C substituting for N (site 3 of 6) in In2Al2N3Sb (Pm) (1 in 12) was studied in MACE-MPA-0 (machine-learned potential), where its substitution energy E_sub equals 2.11 eV. Within DFT (r2SCAN), a neutral Ni-on-Ge antisite (4-fold site) in Ba2Pt4NiGe3 (P-4m2) (30-atom cell, from the pure elements) is found to have a formation energy E_f of 1.50 eV. Within r2SCAN+rVV10, monoclinic YHf2Ni9 (C2/m) is found to have a near-Fermi-level density of states (DOS, window half-width ≈ 0.4 eV) of 0.934 states/eV per atom. Ag substituting for Hg in Rb2NaHgF6 (Fm-3m) (1 in 4) was studied in hybrid DFT (HSE06) (remark: doubtful: the average over energy may be far from the value at the Fermi level itself, and can even change the other way), where its near-Fermi-level density of states (DOS, window half-width ≈ 0.4 eV) equals 0.470 states/eV per atom. A neutral Pd vacancy (5-fold site) in La2Pd3AuAs4 (P-4m2) (30-atom cell) was studied in DFT (r2SCAN), where its average outward displacement of the defect's nearest neighbors equals -0.125 Å and its largest host-atom relaxation distance equals 0.231 Å. Within DFT (r2SCAN), the (11-20) surface of La2Rh (R-3m) (10.6 Å film) is found to have a work function of 2.91 eV. The (100) surface of CrRh (Cmmm) (11.4 Å film) was studied in DFT (PBEsol), where its near-Fermi-level density of states (DOS, window half-width ≈ 0.2 eV) equals 1.374 states/eV per atom. Within BLYP, substitutional Ti on the Mn site in orthorhombic MgMn2O4 (Fddd) (1 in 8) is found to have a net spin magnetisation per cell of 3 μ_B and a maximum local spin moment of 4.151 μ_B.